With DFT-LDA, we obtain for NaKPdC2 [P3m1] a formation energy from the elements of 0.11 eV/atom.